| Formula | Space group | Method | Result |
|---|---|---|---|
| Al3GaAu4Y2 | P-4m2 | r2SCAN | Vzz at the Y nucleus 3.43 ×10²¹ V/m²; asymmetry parameter η of the Y EFG tensor 0.29; Vzz at the Ga nucleus -1.19 ×10²¹ V/m²; asymmetry parameter η of the Ga EFG tensor 0.00; Ga quadrupolar coupling magnitude 4.94 MHz; maximum gallium nuclear quadrupole resonance (NQR) frequency 2.47 MHz |
| RbAg2TaS4 | Ama2 | r²SCAN+rVV10 | energy offset between the first and second valence bands 0.00 eV |
| InRhNiTi | F-43m | r2SCAN | mean atomic volume 14.9 Å³ per atom |
| Rh2CoYC | P4/mmm | r2SCAN | optical absorption per unit volume of a small spherical particle in water between 400 and 700 nm 13 μm²/μm³; optical absorption per unit volume of a small spherical particle in water between 700 and 1350 nm 4.6 μm²/μm³ |
| In9Fe2Sr | P6/mmm | r2SCAN | maximum spin moment within an atomic sphere 2.31 Bohr magnetons |
| Cs3Ti2Cl9 | P63/mmc | r²SCAN+U+rVV10 | theoretical density 3.35 g/cm^3 |
| Li2US4 | Imma | r2SCAN | CBM effective mass 7.80 m0 |
| Al2SrTeO6 | C2/c | r2SCAN | shortest Al–O distance 1.75 Å; shortest Te–O distance 1.89 Å; shortest Sr–O distance 2.49 Å |
| CeNa8Si6O18 | R-3m | r2SCAN | Pugh's ratio B/G 2.21; longitudinal wave velocity 6.98 km/s; vt 3.71 km/s; average sound velocity 4.15 km/s; characteristic Debye temperature Θ 528 K; minimum lattice thermal conductivity κ_min 1.5 W/mK |
| AlPtMg2 | P6_3/mmc | r2SCAN | mean atomic volume 17.7 Å³ per atom |
| SnGa3Au7 | C2/m | r2SCAN | reflectivity at 450 nm 68 %; reflectivity at 550 nm 68 %; reflectivity at 633 nm 68 %; reflectivity at 650 nm 68 % |
| TmTbH2Br4 | P-6m2 | r²SCAN+rVV10 | CBM effective mass 1.40 m0 |